Calculated properties

* rhombohedral Tl2MnSnCl6 (thallium manganese tin chloride) (R-3), (11-20) slab, 3.7 Å slab: PBEsol+DMFT (remark: not the ground state) calculated band gap 1.98 eV
* Nb4CuGaC2 (P-6m2), (11-20) surface, 4.7 Å film: HSE12s calculated band gap 0.00 eV
* tetragonal La2Rh2In intermetallic (P4/mbm), (100) slab, 11.4 Å slab: HSE12 calculated band gap 0.00 eV
* rhombohedral Li4ZnN2 (lithium zinc nitride) (R-3m), (11-20) slab, 3.6 Å slab: HSEsol calculated band gap 1.73 eV
* hexagonal Ta2MoN3 (tantalum molybdenum nitride) (P-6m2), (11-20) slab, 7.3 Å slab: HISS calculated band gap 0.00 eV
* orthorhombic Rh2Ge (rhodium germanide) (Pnma), (100) slab, 8.1 Å slab: r²SCAN+SOC calculated band gap 0.00 eV
* hexagonal CoNiGe (cobalt nickel germanide) (P-62m), (10-10) slab, 17.1 Å slab: r²SCAN+rVV10 calculated band gap 0.00 eV
* orthorhombic Co2Ge (cobalt germanide) (Pnma), (100) slab, 9.9 Å slab: HISS calculated band gap 0.00 eV; vs lab value: bulk Co2Ge (hexagonal, P63/mmc): band gap 0 eV (metallic, no gap)
* Sc5Ir4Pd (P4/mmm), (110) surface, 8.9 Å film: DFT-LDA calculated band gap 0.00 eV
* tetragonal WMo2O6 (tungsten molybdenum oxide) (P4_2/mnm), (100) slab, 9.8 Å slab: HSE03 calculated band gap 0.00 eV
* orthorhombic Nb2Pt3 intermetallic (Immm): vdW-DF3-opt1 calculated band gap 0.00 eV
* hexagonal Zr4SiC2P (P-6m2), (11-20) slab, 5.0 Å slab: HSE12 calculated band gap 0.00 eV
* monoclinic SnGeSb4Te8 (C2/m), atomically thin sheet, 1 layer thick: HSE06@PBE calculated band gap 0.84 eV
* hexagonal TiAuAl intermetallic (P-6m2), (11-20) slab, 6.5 Å slab: r²SCAN+SOC calculated band gap 0.00 eV
* trigonal CsCdTlCl6 (cesium cadmium thallium chloride) (P312), (11-20) slab, 6.8 Å slab: HSE06 hybrid DFT calculated band gap 3.59 eV
* BaLaAu4 intermetallic, (11-20)-oriented slab, film thickness ~7 Å, plane indexed on the ordered lattice: DFT (PBEsol) calculated band gap 0.00 eV